First-principles data

We ran PBE+rVV10L on the As2Ga2ScTa(110) surface (space group F222, orthorhombic) (8.8 Å film) and found that its work function is 4.0 eV.
When the hexagonal Si2V(0001) surface (10.6 Å film) is calculated with PBEsol, the work function is 4.1 eV. As measured, Si2V (P6222) has a work function of 3.2 eV (298 K).
We ran PBEsol on a sheet of Ca2CuO2Br2 and found that its work function is 5.5 eV.
We ran PBEsol on the BFe(001) surface (space group Pnma, orthorhombic) (9.9 Å film) and found that its work function is 4.9 eV. Measurements on BFe (Pnma) find a work function of 3.6 eV.